Computed values

unsupported (101) nanosheet comprising 8 cationic layers of orthorhombic Pca21-HfO2, polar axis along c, 3 H2O adsorbed on each surface per 36 Å² cell | r²SCAN+rVV10 (remark: not checked against measurements; it may have no barrier to the lower form; only metastable) | bulk-normalized polar displacement at the slab center (component along the bulk polarization): 58 % | magnitude of the in-plane cation–anion polar displacement at the film center: 0.172 Å | polar displacement Δz (cation minus anion) in the central layers of the slab, toward the positive surface: 0.067 Å
a free-standing (001) film of 6 cation layers cut from polar orthorhombic (Pca21) ZrO2, polar axis c, with 4 H2O taken up on each face and 1 × (H⁺ taken off on the positive face and H⁺ added on the negative face) per 27 Å² cell | r²SCAN+rVV10 (remark: not checked against measurements) | bulk-normalized polar displacement at the slab center (component along the bulk polarization): 108 % | magnitude of the in-plane cation–anion polar displacement at the film center: 0.005 Å | polar displacement Δz (cation minus anion) in the central layers of the slab, toward the positive surface: 0.314 Å